## Ir(EtCp)(chd) adsorbed on Ir(100), chd: 1,3-cyclohexadiene
optB88-vdW//rev-vdW-DF2 results
remark: the same calculation in rev-vdW-DF2 missed its lab check; an adsorbed state has a lower form, perhaps behind a barrier
adsorption energy (negative if bound): -1.70 eV
formation energy (against Ir(s), CH4(g) and H2(g)): 12.50 eV

## N₂H₄ on acac-precovered Ru(101̄5) (1.8 acac/nm²), 1.69 nm² cell, acac: acetylacetonate
r2SCAN+rVV10//rev-vdW-DF2 results
remark: the same calculation in rev-vdW-DF2 missed its lab check on clean surfaces
adsorption energy (negative if bound): -2.81 eV

## adsorbed Al(acac)(CH₃)₂ on rhodium (100), acac: acetylacetonate
rev-vdW-DF2 results
remark: this method missed its lab check
adsorption energy (negative if bound): -2.38 eV
formation energy (against Al(s), CH4(g), H2O(g) and H2(g)): 2.29 eV